1. CoO<sub>12</sub>V<sub>5</sub> (P1): r2SCAN+U K<sub>0</sub> 69 GPa
2. C<sub>14</sub>H<sub>9</sub>BrOS (P2<sub>1</sub>): r2SCAN+rVV10 K<sub>0</sub> 13 GPa
3. Zr6PdSb2 (P-62m): r2SCAN K<sub>0</sub> 122 GPa
4. CaMo<sub>2</sub>O<sub>4</sub> (Pmmn): r2SCAN+U K<sub>0</sub> 110 GPa
5. Cl<sub>3</sub>RbSr (Pnma): r2SCAN+rVV10 K<sub>0</sub> 23 GPa
6. CuO<sub>9</sub>Se<sub>3</sub>Sr<sub>2</sub> (P-1): r2SCAN K<sub>0</sub> 48 GPa
7. LaOsSi<sub>3</sub> (I4mm): r2SCAN K<sub>0</sub> 123 GPa
8. SrNiZnGa (R3m): r2SCAN K<sub>0</sub> 62 GPa